DFT results

Calculations on C5H9LuN2O8 (space group No. 20) with r2SCAN+rVV10 yield a Lu quadrupolar coupling constant C_Q (absolute value) of 738 MHz and a highest Lu NQR frequency of 144 MHz.
With r²SCAN, we obtain for Hf3Pd2Cu (space group P4/mmm) a Cu quadrupolar coupling constant C_Q (absolute value) of 12.5 MHz and a highest Cu NQR frequency of 6.24 MHz.
With r²SCAN, we obtain for BaRuZn2In (space group P4/mmm) a Zn quadrupolar coupling constant C_Q (absolute value) of 31.8 MHz, a highest Zn NQR frequency of 9.54 MHz, a V_zz at the In nucleus of -31.4 ×10²¹ V/m², an electric field gradient asymmetry η at the indium nucleus of 0.00, an In quadrupolar coupling constant C_Q (absolute value) of 586 MHz and a highest In NQR frequency of 97.7 MHz.
Calculations on CaLaIrGe2 (space group No. 12) with r²SCAN yield a La quadrupolar coupling constant C_Q (absolute value) of 12.9 MHz and a highest La NQR frequency of 2.67 MHz.
With r2SCAN+rVV10, we obtain for NaCuSnCl6 (space group No. 163) a Cu quadrupolar coupling constant C_Q (absolute value) of 3.06 MHz, a highest Cu NQR frequency of 1.53 MHz, a V_zz at the Sn nucleus of 0.60 ×10²¹ V/m², an electric field gradient asymmetry η at the tin nucleus of 0.00, a V_zz at the Cl nucleus of 15.8 ×10²¹ V/m² and an electric field gradient asymmetry η at the chlorine nucleus of 0.54.
Calculations on K2SrPbBr6 (space group No. 14) with r2SCAN+rVV10 yield a Sr quadrupolar coupling constant C_Q (absolute value) of 5.61 MHz, a highest Sr NQR frequency of 0.893 MHz, a V_zz at the Pb nucleus of 3.01 ×10²¹ V/m² and an electric field gradient asymmetry η at the lead nucleus of 0.84.
With r²SCAN, we obtain for Nd2Co2Al (space group No. 71) an Al quadrupolar coupling constant C_Q (absolute value) of 7.20 MHz and a highest Al NQR frequency of 2.03 MHz.
Calculations on CuC8H16S4Br (space group No. 79) with r2SCAN+rVV10 yield a S quadrupolar coupling constant C_Q (absolute value) of 37.7 MHz, a highest S NQR frequency of 20.3 MHz, a V_zz at the Br nucleus of 18.4 ×10²¹ V/m², an electric field gradient asymmetry η at the bromine nucleus of 0.00, a Br quadrupolar coupling constant C_Q (absolute value) of 138 MHz and a highest Br NQR frequency of 68.8 MHz.